Calculated properties

crystal	system	theory	remark	result
InP (F-43m) with C on 3.12% of the P sites (6.1×10²⁰ cm⁻³)	periodic array of neutral dopants, at the undoped r2SCAN+rVV10 lattice, no spin-orbit coupling	HSE06 on r2SCAN geometries	not checked against measurements	rms hole–impurity matrix element times supercell volume at momentum transfer 0.53 Å⁻¹, 0.23 eV from the band edge 31 eV Å³
the aqueous equilibrium [La(HO2)(H2O)7]²⁺ + HO2⁻ ⇌ [La(HO2)2(H2O)5]⁺ + 2 H2O	ligand, in any protonation state: peroxide	r2SCAN-D4/SMD//B3LYP-D4 with no outer waters	the same calculation in ωB97M-V/SMD missed its lab check; the method's mean absolute error on like measurements is 8.8 log units	log10 of the stability constant at 25 °C 9.3